Calculated properties

| Crystal | Space group | Case | Method | Result |
|---|---|---|---|---|
| Fe3Si | Fm-3m | As substituting for Si, 1 in 8 | DFT (PBEsol) | lattice constant a 5.543 Å; mean distance from the doped site to its 8 nearest neighbours 2.409 Å; change in volume per atom 0.635 % |
| GeCSi6 | Cm, #8 | - | r2SCAN meta-GGA | mean distance from Ge to its 4 nearest neighbours 2.307 Å; mean distance from C to its 4 nearest neighbours 2.046 Å |